tetragonal YInN<sub>2</sub> (space group P4/mmm), -1% biaxial strain in the (001) plane
functional: r2SCAN meta-GGA
density of states at the Fermi level: 0.004 states/eV per atom
ΔE vs. the undeformed cell: 3.150 meV per atom
mean in-plane stress (negative in compression): -3.503 GPa

tetragonal NbZrCN (space group P4/mmm), at 4 GPa
functional: DFT (PBEsol)
density of states at the Fermi level: 0.344 states/eV per atom
⟨v<sub>F</sub>⟩: 8.016 10⁵ m/s

orthorhombic HfMoN (space group Pmn2<sub>1</sub>)
functional: DFT-LDA
density of states at the Fermi level: 0.532 states/eV per atom

hexagonal ordered Sn<sub>0.5</sub>Ge<sub>0.5</sub> (space group P6<sub>3</sub>/mmc)
functional: PBEsol+D3(BJ)
density of states at the Fermi level: 0.526 states/eV per atom

cubic PdNiSi (space group F-43m)
functional: DFT (PBE)
density of states at the Fermi level: 0.605 states/eV per atom
⟨v<sub>F</sub>⟩: 6.744 10⁵ m/s

rhombohedral TlBPAs (space group R3m)
functional: DFT (PBE)
density of states at the Fermi level: 0.145 states/eV per atom

HfFeSe (space group F-43m), -1.2% uniaxial strain along [111]
functional: rSCAN
density of states at the Fermi level: 0.022 states/eV per atom

cubic Ti<sub>3</sub>Sn (space group Pm-3m)
functional: revPBE
density of states at the Fermi level: 1.224 states/eV per atom
⟨v<sub>F</sub>⟩: 1.906 10⁵ m/s

trigonal NbMoSe<sub>3</sub>S (space group P3m1)
functional: PBE+D3(BJ)
density of states at the Fermi level: 0.507 states/eV per atom

monoclinic PtCo<sub>3</sub>GeSi<sub>3</sub> (space group Pm), +1.2% biaxial strain in the (001) plane
functional: r2SCAN meta-GGA
density of states at the Fermi level: 0.299 states/eV per atom
ΔE vs. the undeformed cell: 3.712 meV per atom
mean in-plane stress (negative in compression): 3.928 GPa

cubic MnTe (space group Fm-3m)
functional: DFT (PBEsol)
remark: not the ground state
density of states at the Fermi level: 0.752 states/eV per atom
⟨v<sub>F</sub>⟩: 5.184 10⁵ m/s
spin polarization around the Fermi energy: -37.55 %
maximum atom-resolved spin moment: 3.892 μB
expt.: MnTe (NiAs type, P63/mmc): ordered moment = 5 μB (for Mn)

Rb2VPAs (space group Immm)
functional: DFT (PBEsol)
density of states at the Fermi level: 0.415 states/eV per atom
spin polarization around the Fermi energy: 26.49 %
maximum atom-resolved spin moment: 1.682 μB

trigonal RuWC<sub>2</sub> (space group P3m1)
functional: DFT (PBEsol)
remark: doubtful
density of states at the Fermi level: 0.347 states/eV per atom

tetragonal HfNbNi<sub>2</sub> (space group P4/mmm)
functional: DFT-LDA
density of states at the Fermi level: 1.032 states/eV per atom

MgCuSe2 (space group P3m1), +3% shear strain between [11-20] and [0001]
functional: PW91
density of states at the Fermi level: 0.606 states/eV per atom
⟨v<sub>F</sub>⟩: 3.216 10⁵ m/s

tetragonal TaNiAl<sub>2</sub> (space group I-4m2)
functional: vdW-DF-C09
density of states at the Fermi level: 0.755 states/eV per atom
⟨v<sub>F</sub>⟩: 3.300 10⁵ m/s